Compound	Symmetry	System	Functional	Surface energy [J/m2]
AcBiO2Te	Cmcm	(131) surface plane	r2SCAN+rVV10	0.8
Ta2Co3Si	P63/mmc	(10-11) surface plane	r2SCAN	2.9